{"formula": "KInCl4", "sg": "I-4", "xc": "DFT (r2SCAN)", "remark": "doubtful", "cell length c [Å]": 6.024}
{"formula": "NbSiP", "sg": "P4/nmm", "xc": "hybrid DFT (HSE06)", "lowest zone-centre optic mode frequency (negative when imaginary) [1/cm]": 109.2}